one adsorbed In atom on the bare (10-10) surface of AlN was studied in r2SCAN+rVV10, where its minimum adatom–N distance in the ground-state adsorption geometry equals 2.32 Å, its vertical distance above the outermost atom of the clean surface, at the minimum-energy site equals 2.11 Å, its Bader charge at the lowest-energy site equals 0.26 e and its adatom local spin magnetic moment, magnitude, by Hirshfeld analysis at the energetically most favourable site equals 0.48 μ_B.